{"formula": "B1-phase Al0.75Sc0.25N with In occupying 8.33% of cation sites", "case": "zero stress, one Al32Sc12In4N48 special quasirandom structure (SQS)", "xc": "LDA", "remark": "not checked against measurements", "cell parameter a [Å]": 4.193}
{"formula": "(111) surface of iridium with 25% of its fcc hollows occupied by oxygen in a 2×2 superstructure", "case": "surface O atom (bonded to H, and to Si of the adsorbate; 2.1 Å above the adsorbate-free surface's top heavy atom) beside reacted SiH3 (split into Si (on Ir and O), OH (with O from the slab, with no bond to the surface) and 2 × H (on Ir)), adsorbed at an areal density of 0.98/nm²", "xc": "r2SCAN ΔSCF on r2SCAN+rVV10 geometries", "remark": "its lab check passed, but had no case like this; other products may be lower", "O 1s XPS peak position on a Fermi-referenced binding-energy scale calibrated with one measured line [eV]": 532.52}